GGA-PBE predicts that Hf substituting for La in Ba2LaRuO6 [R-3] (1 in 4) has a calculated gap between the highest occupied and lowest unoccupied levels of 0.000 eV. GFN1-xTB (tight binding) predicts that SnGeSi14 [P-42m, #111] has a calculated gap between the highest occupied and lowest unoccupied levels of 0.061 eV. vdW-DF-cx predicts that a substitutional Si dopant (Si(C)) in rhombohedral graphite (C) [R-3m, #166] (1 out of 32) has a calculated gap between the highest occupied and lowest unoccupied levels of 0.163 eV. GGA-PBEsol predicts that O incorporated on the N sublattice (O(N)) (site 4 of 4) in YSc7N8 [R-3m, #166] (4.17% O-doped) has a calculated gap between the highest occupied and lowest unoccupied levels of 0.000 eV.